DFT results

When thermal ALD of CoSi2 on Si-terminated CoSi2(111) from CoCp(CO)2, then SiH2Cl2 (doses: 10 Pa for 2 s then 100 Pa for 10 s, with 5 s purges) is calculated with a mean-field microkinetic model on r2SCAN+rVV10//rev-vdW-DF2 (worse than guessing on published processes) (remark: this model missed its lab check; growth from the precursor alone may be false; the model has no sink for the precursor's carbon, so any that stays limits growth; some by-products' volatility is assumed; no growth of CoSi2, with solid C favoured; that may be false, as this functional puts deposition too far uphill), the net Co growth per cycle (100 °C) is 0.00 atoms/nm², the net Si growth per cycle (100 °C) is 0.00 atoms/nm², the net Co growth per cycle (200 °C) is 0.00 atoms/nm², the net Si growth per cycle (200 °C) is 0.00 atoms/nm², the net Co growth per cycle (300 °C) is 0.00 atoms/nm² and the net Si growth per cycle (300 °C) is 0.00 atoms/nm².
When thermal ALD of CoSi on Co/Si-terminated CoSi(100) using the pulse sequence Co(acac)3/SiCl4/H2 (doses: 10 Pa for 2 s then 100 Pa for 10 s then 100 Pa for 10 s, with 5 s purges, acac: acetylacetonate) is calculated with a mean-field microkinetic model on optB88-vdW//rev-vdW-DF2 (worse than guessing on published processes) (remark: this model missed its lab check; the model has no sink for the precursor's carbon, so any that stays limits growth; some by-products' volatility is assumed; self-limited growth, with solid SiC favoured), the net Co growth per cycle (300 °C) is 0.21 atoms/nm² and the net Si growth per cycle (300 °C) is 0.22 atoms/nm².